Computed values

Crystal  Space group  Functional  Magnetic moment [μB/atom]
NbV7O8  C2/m, No. 12  r²SCAN+U  0.0